DFT results

Crystal & System & Functional & Remark & Interaction energy (2.6 Å apart) [eV] & Interaction energy (2.8 Å apart) [eV] \\
\hline
neutral Sr atom interacting with a neutral Bi atom in vacuum & lowest electronic state found, relative to the separate atoms & scalar-relativistic CCSD(T) & not checked against measurements; lacks spin-orbit coupling, which matters here; less sure, as one determinant describes the pair poorly & 0.442 & -0.212 \\